DFT results

DFT (r2SCAN) predicts that NbMnB (space group P-62m) has a formation energy of -0.50 eV per atom.
r²SCAN+rVV10 gives C20H14F4N4O2 (space group P-1) a formation energy of -0.29 eV per atom.
r²SCAN+rVV10 gives La₃Sb₂Se (space group Immm) a formation energy of -1.78 eV per atom.
DFT (r2SCAN) gives VMo₂Cr₃ (space group Cmmm) a formation energy of 0.09 eV per atom.
DFT (r2SCAN) predicts that Ir2Zn2Ga (space group P4/mbm) has a formation energy of -0.29 eV per atom.
DFT (r2SCAN) predicts that ScCoRuSi (space group F4̄3m) has a formation energy of -0.63 eV per atom.
r²SCAN+U+rVV10 predicts that Mo₃SeCl₇ (space group Cm) has a formation energy of -1.02 eV per atom.
DFT (r2SCAN) gives Ti₃Ir₂Si₃ (space group Cmcm) a formation energy of -0.92 eV per atom.
DFT (r2SCAN) gives Sc3Ru2Zn (space group P4/mmm) a formation energy of -0.57 eV per atom.
r²SCAN+rVV10 predicts that RbTlCdBr₆ (space group P312) has a formation energy of -1.04 eV per atom.
DFT (r2SCAN) predicts that CaTiNi₂ (space group P4/mmm) has a formation energy of -0.20 eV per atom.
r²SCAN+rVV10 predicts that Cs₂TlP (space group Imm2) has a formation energy of -0.36 eV per atom.
r²SCAN+rVV10 predicts that Ba₄PSe₂Cl (space group P2/m) has a formation energy of -2.17 eV per atom.
DFT (r2SCAN) predicts that ordered LaRh₂Ge₁.₅Si₀.₅ (space group P4̄m2) has a formation energy of -0.97 eV per atom.
DFT (r2SCAN) predicts that Ag₂Au₈Zn (space group C2/m) has a formation energy of -0.08 eV per atom.
r²SCAN+U gives K₂FeNpO₆ (space group Fm3̄m) a formation energy of -2.23 eV per atom.